compound & symmetry & functional & calculated energy band gap [eV] \\
\hline
BaSrRhGe (barium strontium rhodium germanide) & R3m & mBEEF & 0.00 \\